Calculated properties

We ran PBE on a neutral Ge vacancy in rutile GeO2 (P42/mnm) (48-atom cell) and found that its net spin moment of the cell is 3.926 μB and its largest spin moment on one atom is 0.414 μB. We ran r2SCAN on N_O (site 4 of 4) in Ba2Hf3O9Sr (Cmmm, orthorhombic) (1/18 substitution) and found that its net spin moment of the cell is 1 μB and its largest spin moment on one atom is 0.650 μB. We ran BLYP on B_Si in low cristobalite (O2Si) (12.5% B doping) and found that its net spin moment of the cell is 1 μB and its largest spin moment on one atom is 0.189 μB. When a neutral Br vacancy in SbSBr (Pnma) (24-atom cell) is calculated with PBE+D3(BJ) (remark: doubtful), the net spin moment of the cell is 0.332 μB and the largest spin moment on one atom is 0.041 μB.